Computed values

A surface Mo atom (bonded to H, O and 10 Mo; 1.1 Å below the adsorbate-free surface's top heavy atom) beside intact adsorbed GeH4 on Mo(110) slab with a p(2×1) array of O adatoms in threefold-coordinated hollows (½ monolayer) (0.89 nm⁻² coverage) was studied in r2SCAN on r2SCAN+rVV10 geometries (remark: at best metastable, as a reacted form is lower), where its Bader charge of Mo (ground state) equals 0.42 e and its Bader charge of Mo (with the core hole, counting its charge) equals -0.02 e.